DFT results

Compound & Symmetry & Case & Theory & Remark & Result \\
\hline
gas-phase dissociative electron attachment e⁻ + Rh(EtCp)(C2H4) → Rh(EtCp)⁻ + C2H4 & - & - & r2SCAN-D4//ωB97X-D3(BJ) & not checked against measurements & E_th (thermochemical, 0 K) 1.37 eV \\
clean RuAl(110) slab & - & surface Ru atom (bonded to 6 Al and 4 Ru, and to Cl and Al of the adsorbate; 0.1 Å above the adsorbate-free surface's top heavy atom) beside reacted AlCl3 (split into AlCl2 (on Ru) and Cl (on Al and Ru)), surface concentration Γ = 1.00 nm⁻² & r2SCAN ΔSCF on r2SCAN+rVV10 geometries & its lab check passed, but had no case like this; other products may be lower & ΔBE(Ru 3d5/2) vs. the substrate peak 0.12 eV; initial-state contribution to the Ru 3d5/2 core-level shift relative to the substrate peak 0.18 eV; Ru 3d5/2 core-level shift from the substrate line (final-state part only) -0.06 eV \\
short-circuited metal-ferroelectric-metal capacitor of P4mm PbTiO3(001) with RuO2-terminated SrRuO3(001) as the metal & - & 17 cation planes thick, ending in PbO, cubic perovskite SrRuO3 strained to fit the film, abrupt single-domain model, with Ba in place of all the outermost cations at its top interface, polarized away from the top interface & LDA on r2SCAN+rVV10 geometries & the same calculation in HSE06 missed its lab check; sensitive to spin; a band edge is near the Fermi level in r2SCAN+rVV10, so carriers may spill into the film & electron SBH at the interface on the tail side of the polarization vector 1.19 eV; electron injection barrier at the electrode to which the polarization points -0.11 eV; p-type Schottky barrier with polarisation pointing away from the interface 0.37 eV; hole barrier Φ_h at the interface with positive bound polarization charge 1.67 eV \\
gas-phase dissociative electron attachment e⁻ + SiH(NEt2)2 → SiH(NEt2)⁻ + NEt2 & - & - & ωB97M-V//ωB97X-D3(BJ) & not checked against measurements & E_th (thermochemical, 0 K) 2.04 eV \\
β-Si3N4(0001) with 6.0 OH and 6.0 NH per nm² & - & reaction EtOH → OEt* + H* (by O-H scission, opening one of the surface's Si-N bonds; EtOH = ethanol), 1.50 nm² cell, gas at 10 Pa & transition-state theory on ωB97M-V//r2SCAN+rVV10 & r2SCAN+rVV10 missed its lab check on sticking probabilities; the slab has a lower form; with estimated vibrations & log10 of the rate constant from the adsorbed state in s⁻¹ at 250 °C -9.7 \\
quartz (O2Si) & P3221 & P-S pair (P(Si)–S(O)), charge state +1, C1 symmetry & RPBE at r2SCAN's lattice & - & ⟨d(P–O)⟩ over 3 O neighbors of the defect P 1.560 Å \\
isolated neutral Mn–Y atom pair & - & energetically lowest electronic state obtained & scalar-relativistic r2SCAN & - & HOMO energy at 0.6 Å -3.10 eV; HOMO energy at 0.7 Å -2.81 eV; HOMO energy at 0.8 Å -2.77 eV; HOMO energy at 0.9 Å -4.45 eV; HOMO energy at 1 Å -5.47 eV; HOMO energy at 1.1 Å -4.13 eV \\
bare Ru(0001) & - & reaction CoCp(CO)2 → Co(C5H5)(CO)* + CO* (CoCp(CO)2 = dicarbonyl(cyclopentadienyl)cobalt) at a full inhibitor layer of acetylacetone (enol) (bound by Hacac → C5H7O2* + ½ H2; 2.5 per nm²), less one molecule per cell,, 1.57 nm² cell & optB88-vdW//r2SCAN+rVV10 & not checked against measurements; its electronic state is in doubt & ΔE, separated reactants → adsorbed products -2.41 eV \\
amorphous oxide with a metal composition of In:Ga:Zn = 1:1:4 & - & In atom (with a share of the trapped electrons; neighbours O at 2.08, 2.13 and 2.14 Å; nearest metal In at 2.66 Å; 4.4 Å from the defect) at interstitial H (charge -1; as a hydroxyl; nearest metals Zn at 2.2 Å, Zn at 2.3 Å, In at 2.5 Å, Zn at 2.7 Å and Zn at 2.9 Å) & HSE06 ΔSCF on r2SCAN geometries & not checked against measurements; a learned potential made the glass; metals trap two of the electrons, and in HSE06 such forms are almost never as stable as charge +1; includes a lasting rearrangement of the glass; without the cell's charged background, about 0.2 eV higher per unit of positive charge & In 3d binding energy relative to the average for indium in the defect-free film -0.29 eV \\
hydroxylated α-Al2O3(0001) (15.3 bridging OH per nm²) with adsorbed GaBr3 & - & non-dissociative adsorption, θ = 0.73 nm⁻² & r2SCAN+rVV10 & - & net Bader charge of the adsorbate -0.07 e; VL shift upon adsorption 1.13 eV \\
Cl⁻ attack on a TaO(OH)2-OTaO(OH)2 cluster representing Ta2O5 with Ta–O bond rupture in aqueous medium & - & 1 M etchant, 3 more waters treated explicitly, bond from the metal to the incoming group forms first & ωB97M-V/C-PCM//B3LYP-D4 & this method missed its lab check; the change with temperature is unreliable; the metal has fewer neighbors than in many solids, so may react far more easily than its film; the metal may hold too few waters; ωB97M-V's barriers on metals are below measured ones; forms with a further bridge, which can be much lower, were left out & base-10 logarithm of the per-bond Eyring rate in s⁻¹ at 80 °C and an etchant concentration of 1 mol L⁻¹ 1.5 \\
surface reaction SiCl4* → SiCl3* + Cl* on the Si-terminated MnP-type RhSi(011) surface (axes b < a < c) & - & - & harmonic transition-state theory on RPBE//rev-vdW-DF2 & the reactant is unbound in this method, so this means little & log10 of the forward rate constant in s⁻¹ at 200 °C 0.3; log10 of the forward rate constant in s⁻¹ at 300 °C 2.5; log10 of the forward rate constant in s⁻¹ at 400 °C 4.0 \\
gaseous Rh(Me-amd)(C2H4) & - & name: (N,N'-dimethylacetamidinato)(ethylene)rhodium & ωB97M-V without VV10//ωB97X-D3(BJ) & - & μ_tot 2.50 D \\
a-InGaZnO4 at a low density of 5.24 g/cm³ & - & O atom (bonded to 4 In; 3.27 Å from the defect) at an O vacancy holding two H (charge +2; as one H on metal and a hydroxyl; the missing O was bonded to 2 In and 2 Zn; nearest metals In at 2.0 Å, In at 2.2 Å, Zn at 2.2 Å, Zn at 2.3 Å and Ga at 3.4 Å) & LAK on r2SCAN geometries & such values missed their lab check; a learned potential made the glass; the sign means little, as η is near 1 & C_Q (e²qQ/h) of ¹⁷O 2.04 MHz \\
clean TiN(100) slab & - & C atom (in C4F5; bonded to C and 2 F; one of 2 alike) of reacted hexafluorobutadiene (split into C4F5 (on Ti) and F (on Ti)), surface concentration Γ = 0.86 nm⁻² & PBEsol ΔSCF on r2SCAN+rVV10 geometries & not checked against measurements; other products may be lower & work-function-corrected C 1s BE shift (adsorbate-free surface Φ added) relative to C bonded to 2 F and C in gas-phase C4F6 -4.81 eV \\
two H sitting in one O vacancy of amorphous In-Ga-Zn oxide having In:Ga:Zn = 2:1:3 & - & - & hybrid DFT (HSE06) & a learned potential made the glass; not checked against measurements & site-to-site standard deviation of the H incorporation energy into the vacancy from H2 gas, per H, q = 0 (empty) and q = 0 (filled), E_F at the CBM 0.34 eV; site-to-site standard deviation of the H incorporation energy into the vacancy from H2 gas, per H, q = +2 (empty) and q = 0 (filled), E_F at the CBM 0.24 eV \\
EtSH adsorbed on Mo(110), with half a layer of O in threefold hollows (2×1) & - & non-dissociative adsorption, θ = 0.89 nm⁻² & RPA@PBEsol//r2SCAN+rVV10 & not checked against measurements; at best metastable, as a reacted form is lower in r2SCAN+rVV10 & adsorption energy (negative if bound) -0.96 eV \\
AlMe3 adsorbed on bare tetragonal SrTiO3(001), TiO2-ended & - & coverage 0.83 per nm², reacted: split into AlCH3 (on O and Sr) and 2 × CH3 (on Ti), 2 Al-C bonds opened & ωB97M-V//r2SCAN+rVV10 & not checked against measurements; the real surface's reconstruction is left out; counts from the monomer, though the vapour can be largely dimers; other products may be lower & reactive adsorption energy E_ads vs. gas-phase adsorbate (more negative = stronger binding) -3.64 eV \\
a 2-atom Al cluster on θ-TaN(0001), with a full layer of NH in the places of the next N & - & unreacted with the surface & DFT-PBEsol & the same calculation in r2SCAN+rVV10 missed its lab check; an idealized termination & energy of the heaped or upright form less the flat-lying form 1.30 eV \\
amorphous In-Ga-Zn oxide (In:Ga:Zn = 1:3:2) & - & O atom (bonded to 1 In, 1 Ga and 2 Zn; 3.53 Å from the defect) at interstitial H (charge +1; as a hydroxyl; nearest metals Ga at 2.4 Å, Zn at 2.5 Å, Zn at 2.8 Å, Zn at 2.9 Å and Zn at 2.9 Å) & HSE06 on r2SCAN geometries & such values missed their lab check; a learned potential made the glass & C_Q (e²qQ/h) of ¹⁷O 2.20 MHz \\
association complex formed by SnCl2 and Al(CH3)3 in the gas phase before they exchange ligands to yield Sn(CH3)Cl and Al(CH3)2Cl & - & multiplicity = 1 & PW6B95-D3(BJ)//ωB97X-D3(BJ) & not checked against measurements & H − H(separated reactants) at 298 K -18.3 kJ/mol \\
O2 adsorbed on Si0.5Ge0.5(100)-(2×1), with one Cl on each dimer atom & - & coverage 0.82 per nm², reacted: split into 2 × O (on Si), 1 O-O bond opened & RPBE-D3//r2SCAN+rVV10 & not checked against measurements; one random arrangement of the alloy; other products may be lower & reactive adsorption energy E_ads vs. gas-phase adsorbate (more negative = stronger binding) -6.33 eV \\
reaction Rh(cod)(Cp)* + O* → Rh(cyclo[CCHCHCHCH])(cod)* + OH* on Rh(111) & - & cod: 1,5-cyclooctadiene & rev-vdW-DF2 & this method missed its lab check & E_act vs. separately adsorbed reactants 1.17 eV \\
bare Cu(111) & - & reaction phenol → C6H5O* + H* (by C-H scission), 0.88 nm² cell & RPBE//r2SCAN+rVV10 & not checked against measurements & ΔE, separated reactants → adsorbed products 1.38 eV \\